{"formula": "CeOTe", "sg": "F-43m", "xc": "LDA", "remark": "doubtful", "mean electron mass [m_e]": 4.45}
{"formula": "Zn2HfSnO6", "sg": "P21/c", "case": "+1.5% biaxial strain in the (010) plane", "xc": "PBEsol", "mean electron mass [m_e]": 0.26}